SrCa₃Zr₄O₁₂ in P-42m by DFT-HSE06 (remark: doubtful: the cell and its end members may not have kept one structure) -> energy relative to the composition-weighted average of SrZrO₃ and CaZrO₃ in their I4/mcm forms 2.203 meV/atom
SrCaZr₂O₆ in I-42m by DFT-r2SCAN -> energy relative to the composition-weighted average of SrZrO₃ and CaZrO₃ in their I4/mcm forms -0.412 meV/atom